Computed values

Compound	Space group	Case	Theory	Remark	Energy change ΔE on forming the pair from isolated defects [eV]
Sn₃AlAu₂Ag₁₀	Pmm2, no. 25	pair in the close arrangement	WC	doubtful: it includes the strain energy of another functional's geometry	0.088
In6Al5GeP10Sb2	P3m1	middle pair	PBEsol	doubtful: the reference from which the result counts may be unsound	0.152
V₄O₉Br	Cm, no. 8	middle impurity pair	PBEsol	doubtful: the reference from which the result counts may be unsound	0.489
ReIn₆Se₇	R3, no. 146	pair in the close arrangement	HISS	doubtful: it includes the strain energy of another functional's geometry	-2.371